Calculated properties

crystal	system	method	remark	Hf-Cl distance at the transition state (a bond that the reaction breaks) [Å]	lower bound on the transition state's imaginary frequency [cm-1]	zero-point correction to the transition-state energy (relative to the separated reactants) [eV]
bare cubic TaN(100), distorted	reaction HfCp2Cl2 → Hf(C5H5)2Cl* + Cl* (HfCp2Cl2 = dichlorobis(cyclopentadienyl)hafnium), 1.54 nm² cell	r²SCAN+rVV10	a structure isn't fully relaxed; the ideal slab's distortion is peculiar to this cell	3.86	62	-0.01